Calculated properties

- coincidence interface of Rh(111) with Ti-terminated TiN(111), 16:13 coincidence cell, rotation angle 13.9°, TiN strained by -0.4% and -0.4%: DFT-PBEsol (remark: not checked against measurements; an idealized interface) work of separation for cohesive failure in the Rh, leaving its interfacial layer bonded to the other side 3.81 J/m²
- coincidence interface of Rh(111) with Si-terminated 3C-SiC(111), 4:3 coincidence cell, rotation angle 30°, SiC strained by 0.7% and 0.7%: RPBE (remark: not checked against measurements; an idealized interface) work of separation for cohesive failure in the Rh, leaving its interfacial layer bonded to the other side 3.06 J/m²